Relaxed structures from a DFT study of these cases:
- a Ga vacancy with added 3 H near the interface of amorphous Al2O3 on β-Ga2O3(-201)
- a Ga vacancy near the interface of amorphous Al2O3 on β-Ga2O3(-201)

They can include metastable forms and reference structures, such as a clean host or a free molecule. Learned potentials proposed many of the starting structures, and made any amorphous part.

A periodic cell (Al48Ga59H3O162), relaxed in r2SCAN:
272
Lattice="10.5862 0 0 0.3246 10.5813 0 0 0 25.3893" pbc="T T T"
Al 0.459 9.935 0.025
Ga 5.969 8.68 0.123
Ga 3.678 6.657 0.214
Ga 9.878 2.254 0.343
Ga 7.827 0.142 0.415
Ga 1.689 4.234 0.444
O 3.378 4.854 0.819
O 5.447 6.939 0.781
O 7.604 9.074 1.034
O 0.984 2.669 1.086
O 0.397 5.514 1.07
O 4.763 9.951 1.101
O 9.59 0.468 1.175
O 3.882 1.91 1.236
O 6.207 4.016 1.156
O 8.386 6.13 1.159
O 6.652 1.43 1.263
O 2.609 7.691 1.28
O 10.486 8.49 1.306
O 1.848 10.429 1.31
O 8.813 3.383 1.405
Ga 6.46 5.879 2.014
Ga 4.343 3.757 2.081
Ga 2.079 1.599 2.229
Ga 1.038 7.182 2.241
Ga 8.692 8.021 2.183
Ga 3.213 9.274 2.162
Ga 5.07 0.789 2.417
Ga 7.273 2.892 2.479
Ga 9.384 4.942 2.475
Ga 10.842 10.111 2.624
O 4.943 5.304 3.12
O 7.122 7.355 3.148
O 2.767 3.206 3.16
O 3.318 0.384 3.295
O 5.508 2.521 3.332
O 9.895 6.712 3.255
O 7.669 4.63 3.353
O 2.074 6.024 3.418
O 4.29 8.185 3.407
O 1.49 8.83 3.398
O 0.631 1.071 3.489
O 9.262 9.444 3.454
O 6.459 10.251 3.505
O 8.33 1.76 3.597
O 10.526 3.922 3.565
Ga 3.787 6.491 3.941
Ga 5.99 8.53 4.007
Ga 1.664 4.352 4.068
Ga 7.796 0.098 4.155
Ga 10.013 2.26 4.151
Ga 9.754 6.879 5.13
Ga 3.192 0.53 5.153
Ga 5.383 2.643 5.191
Ga 7.566 4.759 5.201
Ga 1.379 8.957 5.235
O 4.898 0.954 5.712
O 9.269 5.201 5.718
O 0.854 7.278 5.725
O 3.066 9.437 5.735
O 7.079 3.074 5.752
O 3.674 6.602 5.844
O 4.223 3.834 5.932
O 1.495 4.482 5.931
O 6.412 5.956 5.923
O 8.599 8.06 5.925
O 5.866 8.708 5.888
O 7.688 0.26 5.997
O 2.061 1.723 5.964
O 9.873 2.388 5.999
O 10.797 10.164 5.991
Ga 4.854 5.374 6.92
Ga 1.903 6.223 6.939
Ga 7.063 7.481 6.939
Ga 4.109 8.351 6.91
Ga 0.502 1.146 6.987
Ga 8.108 2.023 7.024
Ga 2.68 3.256 6.984
Ga 10.291 4.142 6.989
Ga 9.219 9.59 6.98
Ga 6.255 10.484 6.977
O 5.296 7.115 7.936
O 2.538 7.78 7.916
O 9.323 0.776 8.017
O 6.544 1.446 8.008
O 0.919 2.9 8.007
O 8.736 3.568 8.012
O 3.112 5.029 7.974
O 0.342 5.665 7.979
O 7.456 9.232 7.995
O 4.713 9.888 7.963
O 1.546 0.072 8.21
O 3.726 2.186 8.202
O 5.894 4.327 8.203
O 8.087 6.417 8.202
O 10.244 8.505 8.185
Ga 1.359 8.962 8.656
Ga 3.248 0.501 8.761
Ga 5.401 2.655 8.784
Ga 7.583 4.754 8.796
Ga 9.78 6.834 8.809
Ga 5.273 7.186 9.784
Ga 9.23 0.9 9.884
Ga 0.805 3.035 9.88
Ga 2.929 5.215 9.852
Ga 7.368 9.378 9.868
O 0.358 1.316 10.422
O 2.51 3.496 10.395
O 4.654 5.601 10.43
O 6.9 7.683 10.415
O 9.066 9.798 10.434
O 4.136 8.497 10.484
O 1.238 8.953 10.541
O 3.133 0.653 10.616
O 8.069 2.116 10.635
O 5.307 2.782 10.647
O 10.237 4.242 10.647
O 1.764 6.399 10.564
O 6.194 10.574 10.634
O 7.463 4.891 10.661
O 9.635 6.985 10.664
H 1.588 8.02 10.722
H 3.418 8.014 10.918
Ga 6.506 1.543 11.643
Ga 3.541 2.439 11.643
Ga 1.416 0.273 11.692
Ga 8.692 3.678 11.665
Ga 5.711 4.53 11.682
Ga 0.326 5.837 11.679
Ga 7.909 6.623 11.716
Ga 10.08 8.701 11.727
Ga 4.628 10.04 11.687
O 2.004 1.858 12.642
O 10.738 10.275 12.617
O 4.751 1.207 12.717
O 6.933 3.303 12.73
O 4.148 3.976 12.662
O 6.305 6.075 12.687
O 8.481 8.184 12.673
O 2.949 9.713 12.676
O 7.538 0.463 12.844
O 9.723 2.576 12.839
O 9.085 5.393 12.775
O 0.535 7.485 12.844
O 5.676 8.927 12.837
O 1.304 4.698 12.856
O 3.498 6.824 12.924
H 2.783 7.485 12.964
Ga 9.245 0.894 13.35
Ga 0.818 3.023 13.397
Ga 7.359 9.382 13.423
Ga 2.966 5.106 13.47
Ga 5.213 7.293 13.486
Al 2.794 9.774 14.424
Al 4.668 1.23 14.52
Al 6.888 3.389 14.528
Al 9.133 5.495 14.591
Al 0.521 7.639 14.611
O 6.296 1.772 15.006
O 4.457 10.173 14.957
O 1.292 0.271 15.147
O 8.543 3.875 15.082
O 10.764 5.963 15.146
O 2.159 8.248 15.117
O 9.089 0.987 15.188
O 0.743 2.945 15.229
O 5.67 4.543 15.21
O 2.892 5.074 15.273
O 8.009 6.684 15.315
O 5.329 7.382 15.323
O 7.255 9.506 15.263
O 3.525 2.33 15.355
O 9.975 8.769 15.418
Al 6.437 6.077 15.935
Al 1.856 1.736 16.016
Al 7.306 0.687 16.12
Al 4.069 3.91 16.106
Al 9.638 2.745 16.22
Al 5.561 9.074 16.172
Al 10.494 10.368 16.184
Al 8.456 8.303 16.438
Al 1.345 5.159 16.45
Al 2.34 8.32 16.935
O 5.646 0.139 17.077
O 0.107 1.387 17.13
O 7.972 2.261 17.075
O 10.471 4.177 17.2
O 8.719 10.211 17.242
O 1.508 6.796 17.336
O 6.744 8.084 17.34
O 3.944 9.056 17.254
O 2.643 4.176 17.429
O 6.932 5.25 17.403
O 1.046 9.467 17.445
O 2.607 1.049 17.55
O 5.09 3.522 17.668
O 9.309 7.195 17.709
Al 4.09 0.149 17.922
Al 6.972 3.407 18.098
Al 1.08 0.435 18.288
Al 8.214 5.943 18.371
Al 3.802 4.115 18.726
Al 0.333 7.425 18.691
Al 7.786 0.542 18.821
Al 10.211 4.101 18.93
O 8.458 4.254 19
Al 6.621 8.271 19.115
O 6.617 1.916 19.173
O 10.704 5.746 19.557
O 2.092 7.899 19.633
O 4.36 0.443 19.672
O 4.168 5.56 19.662
O 7.477 6.807 19.724
O 4.915 8.34 19.711
O 7.537 9.634 19.709
O 9.137 0.689 19.892
O 0.461 2.869 19.866
O 10.294 8.586 19.922
O 1.164 0.17 19.956
O 3.481 2.938 20.004
Al 3.601 7.174 20.115
Al 5.207 2.064 20.284
Al 1.936 3.065 20.827
Al 4.406 9.711 20.799
Al 10.523 1.272 20.903
Al 1.224 9.101 20.854
Al 9.05 9.604 20.866
O 5.809 3.717 20.973
Al 5.025 5.296 21.341
Al 0.325 5.821 21.306
Al 7.983 6.494 21.397
O 1.661 4.657 21.674
O 9.239 5.237 21.838
O 4.084 6.86 21.801
O 2.909 9.424 21.772
O 8.64 8.031 21.927
O 10.596 10.238 21.922
O 5.39 1.472 21.98
O 1.572 1.818 21.96
O 0.899 7.324 22.005
O 6.404 6.236 22.078
O 5.54 9.313 22.086
O 9.494 2.208 22.237
O 8.139 10.55 22.318
Al 6.156 0.066 22.747
Al 5.605 3.133 22.766
O 4.287 4.407 22.771
Al 5.48 7.639 22.828
Al 8.89 3.734 22.896
Al 9.257 0.644 23.214
Al 2.645 4.755 23.175
O 7.192 3.701 23.492
Al 3.1 9.406 23.561
Al 1.737 1.714 23.683
Al 0.975 7.367 23.738
Al 8.623 8.286 23.677
O 6.914 7.958 23.994
O 3.054 0.526 24.106
O 2.059 3.401 24.155
O 2.189 6.129 24.218
O 9.861 7.035 24.242
O 4.264 8.153 24.19
O 1.522 8.948 24.264
O 0.235 1.023 24.36
O 5.272 2.415 24.411
O 9.754 4.14 24.408
O 9.409 9.723 24.402
O 6.2 10.494 24.504
O 8.258 1.667 24.676
Al 4.49 0.968 25.146
Al 6.822 2.878 25.147
Al 9.58 5.65 25.296

A periodic cell (Al48Ga59H3O162), relaxed in r2SCAN:
272
Lattice="10.5862 0 0 0.3246 10.5813 0 0 0 25.3893" pbc="T T T"
Al 0.461 9.934 0.027
Ga 5.97 8.68 0.124
Ga 3.679 6.657 0.216
Ga 9.879 2.254 0.344
Ga 7.83 0.143 0.417
Ga 1.69 4.234 0.446
O 3.38 4.854 0.82
O 5.448 6.939 0.783
O 7.606 9.074 1.032
O 0.984 2.669 1.085
O 0.398 5.514 1.07
O 4.765 9.95 1.101
O 9.592 0.468 1.176
O 3.882 1.908 1.238
O 6.205 4.017 1.159
O 8.388 6.132 1.159
O 6.653 1.431 1.262
O 2.611 7.693 1.28
O 10.491 8.491 1.305
O 1.851 10.428 1.311
O 8.812 3.385 1.403
Ga 6.457 5.882 2.02
Ga 4.343 3.76 2.085
Ga 2.081 1.599 2.228
Ga 1.042 7.186 2.243
Ga 8.693 8.021 2.182
Ga 3.215 9.273 2.166
Ga 5.072 0.788 2.417
Ga 7.273 2.894 2.479
Ga 9.384 4.944 2.474
Ga 10.846 10.11 2.627
O 4.94 5.308 3.127
O 2.767 3.209 3.158
O 7.123 7.357 3.151
O 3.321 0.382 3.296
O 5.509 2.521 3.331
O 9.898 6.714 3.253
O 7.669 4.634 3.353
O 2.077 6.028 3.419
O 4.293 8.185 3.413
O 1.494 8.832 3.404
O 9.263 9.443 3.449
O 0.633 1.074 3.484
O 6.46 10.251 3.506
O 8.332 1.761 3.594
O 10.527 3.925 3.561
Ga 3.786 6.496 3.955
Ga 5.992 8.531 4.016
Ga 10.015 2.262 4.145
Ga 1.664 4.357 4.065
Ga 7.799 0.096 4.152
Ga 9.758 6.885 5.126
Ga 3.199 0.519 5.154
Ga 5.387 2.642 5.19
Ga 7.567 4.767 5.202
Ga 1.384 8.96 5.247
O 4.9 0.956 5.716
O 7.083 3.081 5.748
O 9.273 5.206 5.715
O 0.856 7.28 5.727
O 3.073 9.43 5.749
O 4.232 3.841 5.925
O 1.502 4.493 5.926
O 6.414 5.964 5.926
O 3.666 6.609 5.862
O 8.607 8.059 5.929
O 5.866 8.709 5.896
O 7.692 0.259 5.99
O 2.066 1.721 5.951
O 9.879 2.395 5.991
O 10.794 10.175 5.968
Ga 4.865 5.382 6.922
Ga 0.506 1.143 6.98
Ga 8.116 2.026 7.008
Ga 2.686 3.252 6.957
Ga 10.297 4.148 6.977
Ga 1.9 6.246 6.953
Ga 7.06 7.488 6.95
Ga 4.095 8.351 6.95
Ga 9.239 9.587 6.978
Ga 6.264 10.475 6.969
O 9.323 0.779 7.994
O 6.558 1.44 7.998
O 0.93 2.919 7.988
O 8.742 3.571 8.012
O 3.125 5.02 7.96
O 0.355 5.662 7.991
O 5.286 7.115 7.959
O 2.516 7.789 7.968
O 7.47 9.226 7.982
O 4.723 9.889 7.977
O 1.552 0.081 8.194
O 3.732 2.196 8.202
O 5.896 4.321 8.206
O 8.096 6.415 8.193
O 10.275 8.517 8.194
Ga 3.245 0.509 8.748
Ga 5.42 2.639 8.781
Ga 7.584 4.76 8.799
Ga 9.784 6.847 8.789
Ga 1.37 8.994 8.793
Ga 0.781 3.093 9.847
Ga 3.061 5.087 9.81
Ga 5.203 7.266 9.824
Ga 7.391 9.356 9.85
Ga 9.194 0.92 9.852
O 0.297 1.406 10.385
O 2.504 3.457 10.402
O 4.695 5.591 10.447
O 6.906 7.671 10.394
O 9.058 9.825 10.424
O 3.133 0.598 10.617
O 8.042 2.129 10.625
O 5.299 2.767 10.643
O 1.819 6.255 10.58
O 9.683 6.991 10.649
H 2.055 7.201 10.578
O 1.211 9.154 10.614
O 6.218 10.57 10.592
O 10.236 4.284 10.656
O 7.481 4.893 10.665
O 4.051 8.367 10.658
Ga 1.321 0.273 11.542
Ga 4.677 9.903 11.524
Ga 6.489 1.527 11.639
Ga 3.545 2.381 11.659
Ga 8.687 3.669 11.651
Ga 5.73 4.521 11.701
Ga 7.918 6.651 11.695
Ga 10.16 8.731 11.67
Ga 0.246 5.834 11.777
H 3.556 7.085 11.979
H 2.511 8.779 12.416
O 1.986 1.784 12.614
O 8.518 8.206 12.634
O 10.732 10.303 12.65
O 4.739 1.17 12.7
O 6.934 3.303 12.734
O 4.143 3.955 12.652
O 6.353 6.071 12.696
O 2.859 9.632 12.733
O 7.531 0.481 12.848
O 9.722 2.597 12.84
O 1.325 4.679 12.84
O 9.102 5.409 12.784
O 0.55 7.481 12.839
O 3.542 6.854 12.939
O 5.692 8.946 12.855
Ga 9.238 0.913 13.352
Ga 0.841 2.992 13.377
Ga 7.391 9.383 13.41
Ga 2.984 5.127 13.452
Ga 5.268 7.294 13.497
Al 4.669 1.223 14.498
Al 6.888 3.386 14.53
Al 2.787 9.75 14.525
Al 9.133 5.496 14.603
Al 0.535 7.635 14.608
O 6.291 1.77 15.003
O 4.451 10.172 14.954
O 8.54 3.877 15.085
O 10.768 5.96 15.141
O 1.292 0.274 15.175
O 9.088 0.997 15.194
O 0.749 2.944 15.216
O 5.673 4.544 15.207
O 2.153 8.233 15.171
O 3.526 2.327 15.34
O 2.905 5.09 15.257
O 8.008 6.685 15.32
O 5.332 7.379 15.332
O 7.263 9.503 15.258
O 9.982 8.764 15.42
Al 6.439 6.075 15.942
Al 1.859 1.75 16.026
Al 7.306 0.686 16.117
Al 4.072 3.909 16.089
Al 9.637 2.739 16.215
Al 5.57 9.071 16.176
Al 10.492 10.367 16.189
Al 1.346 5.155 16.44
Al 8.46 8.303 16.435
Al 2.331 8.305 16.987
O 5.646 0.134 17.074
O 0.106 1.394 17.136
O 7.967 2.259 17.074
O 10.472 4.173 17.195
O 8.721 10.21 17.241
O 6.747 8.084 17.342
O 3.941 9.059 17.256
O 2.644 4.163 17.406
O 6.928 5.248 17.409
O 1.499 6.776 17.356
O 1.04 9.469 17.46
O 2.609 1.055 17.555
O 5.089 3.518 17.659
O 9.305 7.19 17.711
Al 4.091 0.15 17.922
Al 6.968 3.403 18.097
Al 1.079 0.441 18.291
Al 8.211 5.939 18.377
Al 3.798 4.109 18.714
Al 0.319 7.413 18.697
Al 7.788 0.541 18.821
Al 10.211 4.096 18.925
O 8.458 4.248 18.998
Al 6.624 8.27 19.118
O 6.614 1.913 19.173
O 10.697 5.74 19.562
O 2.1 7.907 19.619
O 4.361 0.441 19.673
O 4.162 5.555 19.655
O 7.476 6.805 19.728
O 4.917 8.337 19.71
O 7.54 9.633 19.709
O 9.139 0.688 19.892
O 0.463 2.868 19.864
O 10.295 8.582 19.925
O 1.165 0.172 19.96
O 3.48 2.936 19.997
Al 3.603 7.171 20.111
Al 5.206 2.062 20.284
Al 1.937 3.063 20.826
Al 4.407 9.707 20.798
Al 10.524 1.272 20.905
Al 1.226 9.102 20.851
Al 9.051 9.604 20.869
O 5.808 3.715 20.971
Al 5.023 5.293 21.338
Al 0.322 5.815 21.311
Al 7.982 6.492 21.402
O 1.661 4.654 21.675
O 9.236 5.235 21.842
O 4.083 6.856 21.797
O 2.909 9.421 21.771
O 8.64 8.03 21.929
O 10.596 10.237 21.922
O 5.39 1.471 21.981
O 1.573 1.818 21.961
O 0.902 7.32 22.001
O 6.402 6.232 22.079
O 5.541 9.31 22.085
O 9.494 2.207 22.238
O 8.139 10.55 22.318
Al 6.156 0.064 22.748
Al 5.605 3.132 22.767
O 4.286 4.404 22.768
Al 5.479 7.636 22.828
Al 8.889 3.731 22.899
Al 9.257 0.643 23.216
Al 2.645 4.753 23.176
O 7.191 3.7 23.494
Al 3.1 9.405 23.561
Al 1.738 1.713 23.684
Al 0.976 7.366 23.735
Al 8.623 8.285 23.679
O 6.914 7.956 23.994
O 3.055 0.525 24.105
O 2.06 3.4 24.156
O 2.19 6.128 24.217
O 9.863 7.035 24.24
O 4.264 8.15 24.188
O 1.522 8.948 24.262
O 0.236 1.022 24.36
O 5.271 2.414 24.412
O 9.755 4.14 24.409
O 9.41 9.723 24.403
O 6.198 10.492 24.503
O 8.258 1.667 24.676
Al 4.49 0.966 25.147
Al 6.821 2.877 25.15
Al 9.583 5.651 25.296

A periodic cell (Al48Ga59H3O162), relaxed in r2SCAN:
272
Lattice="10.5862 0 0 0.3246 10.5813 0 0 0 25.3893" pbc="T T T"
Al 0.46 9.935 0.025
Ga 5.968 8.679 0.124
Ga 3.676 6.657 0.214
Ga 9.877 2.253 0.345
Ga 7.826 0.142 0.415
Ga 1.687 4.235 0.443
O 3.376 4.855 0.823
O 5.446 6.939 0.784
O 7.603 9.075 1.037
O 0.981 2.671 1.086
O 0.396 5.516 1.072
O 4.763 9.949 1.103
O 9.59 0.467 1.177
O 3.88 1.909 1.238
O 6.202 4.018 1.163
O 8.386 6.132 1.16
O 6.651 1.43 1.265
O 2.608 7.69 1.282
O 10.486 8.489 1.307
O 1.848 10.427 1.31
O 8.807 3.383 1.404
Ga 6.452 5.88 2.02
Ga 4.339 3.759 2.086
Ga 2.076 1.598 2.227
Ga 1.037 7.183 2.242
Ga 8.689 8.02 2.182
Ga 3.212 9.273 2.163
Ga 5.069 0.786 2.416
Ga 7.269 2.892 2.481
Ga 9.38 4.942 2.474
Ga 10.84 10.108 2.625
O 4.936 5.306 3.13
O 2.762 3.206 3.16
O 7.119 7.355 3.154
O 3.316 0.38 3.295
O 5.504 2.518 3.333
O 9.892 6.711 3.256
O 7.666 4.631 3.356
O 2.071 6.027 3.425
O 4.286 8.184 3.414
O 1.488 8.829 3.404
O 0.628 1.072 3.484
O 9.258 9.441 3.453
O 6.454 10.25 3.51
O 8.326 1.76 3.598
O 10.521 3.924 3.564
Ga 3.78 6.494 3.954
Ga 5.985 8.529 4.014
Ga 10.011 2.26 4.146
Ga 1.659 4.353 4.067
Ga 7.794 0.095 4.153
Ga 9.75 6.879 5.128
Ga 3.189 0.517 5.15
Ga 5.379 2.636 5.191
Ga 7.562 4.759 5.204
Ga 1.374 8.957 5.244
O 4.889 0.95 5.719
O 9.264 5.202 5.723
O 0.848 7.278 5.731
O 3.062 9.428 5.748
O 7.073 3.074 5.751
O 2.057 1.72 5.944
O 4.222 3.838 5.919
O 1.494 4.487 5.931
O 6.409 5.958 5.931
O 3.663 6.608 5.864
O 8.598 8.054 5.934
O 5.855 8.704 5.896
O 7.681 0.255 5.993
O 9.87 2.391 5.993
O 10.785 10.169 5.97
Ga 4.857 5.371 6.917
Ga 7.054 7.485 6.946
Ga 4.084 8.348 6.945
Ga 0.501 1.138 6.975
Ga 8.103 2.02 7.014
Ga 2.68 3.246 6.957
Ga 10.289 4.139 6.985
Ga 1.891 6.239 6.952
Ga 9.224 9.588 6.979
Ga 6.248 10.472 6.972
O 9.318 0.775 7.997
O 6.544 1.433 8.007
O 0.922 2.899 7.991
O 8.73 3.564 8.011
O 3.118 5.021 7.958
O 0.34 5.66 7.988
O 5.283 7.114 7.959
O 2.51 7.783 7.972
O 7.446 9.223 7.987
O 4.712 9.875 7.989
O 1.554 0.075 8.186
O 3.73 2.195 8.193
O 5.892 4.317 8.206
O 8.079 6.414 8.21
O 10.254 8.515 8.192
Ga 3.246 0.511 8.759
Ga 5.411 2.639 8.796
Ga 7.58 4.749 8.809
Ga 9.771 6.846 8.786
Ga 1.354 8.997 8.772
Ga 3.04 5.098 9.81
Ga 5.263 7.199 9.809
Ga 9.206 0.907 9.857
Ga 0.796 3.001 9.858
Ga 7.326 9.383 9.852
O 0.318 1.321 10.41
O 2.492 3.469 10.395
O 4.687 5.579 10.427
O 6.914 7.676 10.411
O 9.016 9.815 10.396
O 1.741 6.226 10.541
H 1.866 7.193 10.524
O 3.138 0.635 10.606
O 8.026 2.098 10.62
O 10.197 4.194 10.616
O 4.087 8.398 10.614
O 1.201 9.062 10.601
O 6.159 10.562 10.628
O 5.297 2.772 10.655
O 7.477 4.891 10.677
O 9.704 6.973 10.667
H 3.644 7.877 11.326
Ga 1.394 0.183 11.626
Ga 6.476 1.51 11.65
Ga 10.117 8.764 11.592
Ga 3.525 2.409 11.671
Ga 8.647 3.62 11.652
Ga 5.702 4.527 11.735
Ga 0.202 5.688 11.676
Ga 7.894 6.638 11.737
Ga 4.615 10.012 11.711
O 1.969 1.829 12.599
O 10.717 10.259 12.639
O 4.754 1.197 12.727
O 6.936 3.296 12.739
O 4.12 3.966 12.657
O 6.322 6.08 12.708
H 1.647 7.633 12.713
O 8.585 8.176 12.656
O 2.959 9.753 12.702
O 7.533 0.44 12.839
O 9.711 2.581 12.84
O 1.299 4.698 12.833
O 9.124 5.417 12.779
O 5.71 8.899 12.838
O 3.449 6.879 12.884
O 0.688 7.51 12.902
Ga 9.239 0.888 13.349
Ga 0.832 3.008 13.382
Ga 2.979 5.212 13.426
Ga 7.396 9.334 13.417
Ga 5.111 7.274 13.474
Al 2.809 9.749 14.435
Al 4.678 1.21 14.529
Al 6.891 3.377 14.538
Al 9.132 5.492 14.607
Al 0.56 7.635 14.746
O 6.306 1.76 15.004
O 4.472 10.155 14.971
O 8.544 3.873 15.079
O 10.762 5.955 15.146
O 1.299 0.251 15.161
O 9.095 0.984 15.191
O 0.744 2.927 15.216
O 5.668 4.531 15.199
O 2.869 5.046 15.244
O 2.179 8.252 15.184
O 8.013 6.683 15.312
O 5.333 7.379 15.325
O 7.28 9.491 15.262
O 3.531 2.312 15.354
O 9.981 8.765 15.443
Al 6.431 6.072 15.908
Al 1.864 1.724 16.007
Al 7.316 0.679 16.118
Al 4.061 3.908 16.08
Al 9.647 2.736 16.214
Al 5.568 9.062 16.169
Al 10.511 10.373 16.189
Al 1.364 5.143 16.444
Al 8.447 8.316 16.45
Al 2.361 8.327 16.995
O 5.663 0.14 17.073
O 0.114 1.388 17.133
O 7.978 2.262 17.07
O 10.483 4.17 17.192
O 8.726 10.213 17.25
O 1.494 6.796 17.327
O 6.752 8.094 17.349
O 3.965 9.061 17.283
O 2.655 4.183 17.424
O 6.926 5.253 17.387
O 1.051 9.472 17.467
O 2.616 1.053 17.552
O 5.095 3.516 17.656
O 9.305 7.195 17.709
Al 4.107 0.158 17.92
Al 6.972 3.406 18.085
Al 1.091 0.445 18.293
Al 8.2 5.947 18.362
Al 3.816 4.115 18.718
Al 0.323 7.421 18.688
Al 7.789 0.544 18.822
Al 10.212 4.104 18.921
O 8.459 4.26 18.986
Al 6.624 8.276 19.121
O 6.622 1.921 19.172
O 10.709 5.745 19.555
O 2.106 7.906 19.614
O 4.37 0.446 19.674
O 4.176 5.561 19.661
O 7.476 6.807 19.724
O 4.923 8.338 19.724
O 7.541 9.637 19.715
O 9.14 0.691 19.895
O 0.462 2.873 19.863
O 10.3 8.585 19.924
O 1.168 0.177 19.962
O 3.488 2.941 20
Al 3.608 7.174 20.118
Al 5.215 2.067 20.285
Al 1.94 3.067 20.821
Al 1.23 9.105 20.848
Al 4.41 9.714 20.799
Al 10.525 1.276 20.905
Al 9.054 9.607 20.867
O 5.815 3.719 20.977
Al 5.028 5.296 21.342
Al 0.328 5.819 21.304
Al 7.985 6.494 21.395
O 1.665 4.657 21.673
O 9.241 5.237 21.838
O 4.083 6.857 21.805
O 2.911 9.423 21.77
O 8.643 8.031 21.926
O 10.599 10.239 21.923
O 5.396 1.474 21.983
O 1.574 1.824 21.959
O 0.906 7.323 21.999
O 6.406 6.238 22.079
O 5.538 9.317 22.093
O 9.495 2.21 22.24
O 8.142 10.548 22.322
Al 6.158 0.067 22.75
Al 5.609 3.135 22.769
O 4.29 4.407 22.773
Al 5.481 7.639 22.829
Al 8.892 3.736 22.898
Al 9.26 0.644 23.215
Al 2.648 4.755 23.174
O 7.195 3.704 23.497
Al 3.102 9.406 23.559
Al 1.738 1.716 23.681
Al 0.977 7.368 23.733
Al 8.623 8.288 23.675
O 6.915 7.959 23.995
O 3.056 0.527 24.104
O 2.061 3.402 24.156
O 2.19 6.129 24.218
O 9.864 7.038 24.239
O 4.265 8.153 24.192
O 1.524 8.949 24.262
O 0.237 1.023 24.36
O 5.274 2.417 24.415
O 9.756 4.143 24.41
O 9.411 9.723 24.404
O 6.202 10.496 24.507
O 8.258 1.668 24.678
Al 4.49 0.97 25.146
Al 6.824 2.881 25.151
Al 9.582 5.655 25.296
